First-principles data

| compound | space group | case | method | remark | result |
|---|---|---|---|---|---|
| Cu2ZnZr3 | Fd-3m | r2SCAN structure | LAK + Boltzmann transport with a constant relaxation time | the same calculation in r2SCAN missed its lab check on Hall coefficients for a constant mean free path | ordinary low-field Hall coefficient RH at 295 K (negative for electrons) -2.45 ×10⁻¹⁰ m³/C |
| fcc Al(111) / Al-terminated θ-CuAl2(110) junction | - | listed from the bottom up, matched at 3:1 surface cells, strained by up to 1%, close-packed rows parallel | LAK + Landauer transport | the same calculation in r2SCAN missed its lab check on sharp joins of pure metals; an idealized interface | specific resistance 0.685 fΩ m²; electron reflection coefficient R (mean), bottom Al side incidence 55.3 %; mean electron reflection probability for incidence from the upper CuAl2 29.5 %; area-normalized Landauer conductance 0.6192 ×10¹⁵ S/m² |
| CNH* dissociation into NH* and C* on the Al/Rh-terminated RhAl(110) surface | - | - | optB88-vdW//rev-vdW-DF2 | the same calculation in rev-vdW-DF2 missed its lab check | reaction barrier measured from the adsorbed reactant 1.92 eV |
| hcp calcium metal | P63/mmc | - | r²SCAN + Boltzmann transport with electron-phonon scattering | - | a-axis phonon-limited resistivity at 295 K 8.73 μΩ cm; electron-phonon resistivity at 295 K along [001] 6.94 μΩ cm; phonon-limited electrical resistivity at 295 K from the direction-averaged conductivity 8.04 μΩ cm; carrier mean free path of the electrons at 295 K, as the ρλ product over the electron-phonon resistivity 20.4 nm |
| an extra Al atom in phosphosilicate glass with one P to eight Si | - | charge +3, Fermi level at mid-gap, mean over cells' lowest sites | HSE06 on r²SCAN geometries | not checked against measurements; the glass is a bond-switching model | solution energy with a gas-phase Al atom as reference -1.57 eV |
| SiC (carborundum) | F-43m | full 60° dislocation, Burgers vector 1/2⟨110⟩, line along ⟨110⟩, glide plane (111), core structure: Si core: glide set, with a 5/7 ring and its core atoms paired along the line; C core: glide set, with a 5/7 ring and a single period, dipole array with cores 15 Å apart | r²SCAN | the same calculation in HSE06 missed its lab check | E_HOMO − E_VBM(bulk) over both dislocation cores, with bulk Eg = 1.72 eV 0.94 eV; lowest unoccupied level relative to the bulk VBM (over both cores, bulk band gap 1.72 eV) 1.57 eV |
| the reaction CHC(CF2)O* → CHC(CF)O* + F* on Cu(111) | - | - | RPBE//rev-vdW-DF2 | not checked against measurements | surface reaction energy ΔE, each adsorbate in its own cell 0.15 eV |
| Ca2Pd2In | C2/c | r2SCAN structure, axes b < c < a | LAK | - | product of bulk resistivity and electron mean free path ρ0λ (constant λ, conductivity averaged over directions) 32.4 ×10⁻¹⁶ Ω m² |